DFT results

NaGaTe2 (I-42d, No. 122) | r2SCAN+rVV10 | density 4.39 g/cm³ | cohesive energy 2.98 eV/atom
InTaO3 (R3m, No. 160) | r2SCANh, of the electrons alone, at long wavelengths | birefringence 0.101 | refractive index 2.578
Na6Be3(BO3)4 (R3c, No. 161) | DFT-r2SCAN | static dielectric constant 5.6
Co2NiB (Pnma, No. 62) | DFT-r2SCAN | shear modulus 92 GPa | Young's modulus 245 GPa
MgCrV(PO4)2F2 (P-1) | Boltzmann equation in the hybrid HSE06 (remark: without scattering by spins) | ratio of the best direction's lattice thermal conductivity to the worst's at 300 K by the Boltzmann equation in HSE06 1.91 | lattice thermal conductivity in its worst direction at 300 K by the Boltzmann equation in HSE06 6.19 W/(m K) | mean lattice thermal conductivity at 300 K by the Boltzmann equation in HSE06 8.70 W/(m K)
(13-40)-oriented WTe surface (P6_3/m, No. 176) | r2SCAN+rVV10 | work function 5.02 eV
Ca8Mg2NiPt (P-4m2) | r2SCAN, for the best-conducting or the mean polarisation | energy of the lowest plasmon for the best-conducting or the mean polarisation 9.72 eV
CsVN2 (Cmce, No. 64) | DFT-r2SCAN | magnetic moment 0.00 μB/atom
Fe5CoB2 (Pmmm, No. 47) | DFT-r2SCAN | volume 9.9 Å³/atom
Cs3LiF4 (R-3c) | r2SCAN+rVV10 | shear modulus 13 GPa | Young's modulus 33 GPa
TlBaAg2Cu2Se4 (Cmm2, No. 35) | DFT-r2SCAN (remark: the magnetic order is undecided) | magnetic moment 0.05 μB/atom
Y3Cu2O6 (I4/mmm, No. 139) | DFT-r2SCAN | contrast of the reflectance between polarisations at 633 nm 13 points | mean ε2 of the transitions between bands from 800 to 2500 nm 0.0 | mean absorption of a small sphere in water from 700 to 1350 nm 21.8 μm² per μm³ | mean absorption of a small sphere in water from 400 to 700 nm 3.9 μm² per μm³
Na9Cu7O8 (Amm2, No. 38), temperature: 300 | r2SCAN+U | lattice thermal conductivity along c at 300 K by the Boltzmann equation in r2SCAN+U 2.20 W/(m K)
CuGe2P3 (Cc) | r2SCAN+rVV10 | formation energy -0.14 eV/atom
Mo2N (I4_1/amd, No. 141) | DFT-r2SCAN | density 9.50 g/cm³ | energy above competing phases 42 meV/atom | states at Fermi level 0.68 per eV per atom [measured: density 9.3 g/cm³ (β, tetragonal)]
lepidocrocite-type VO(OH) (Cmc2_1, No. 36), (010)-oriented surface | r2SCAN+rVV10 | surface energy 0.48 J/m2